First-principles data

formula & space group & method & remark & formation energy [eV/atom] \\
\hline
cubic ordered Si$_{0.25}$Ge$_{0.75}$C & P-43m, No. 215 & PET-OMAD-S (machine-learned potential) & - & 0.21 \\
rhombohedral intermetallic Ba$_{2}$Rh$_{2}$Zn & R-3m, No. 166 & SevenNet-0 (machine-learned potential) & doubtful: it relaxed to a cell whose proportions differ from the given one's by over 8% & -0.45 \\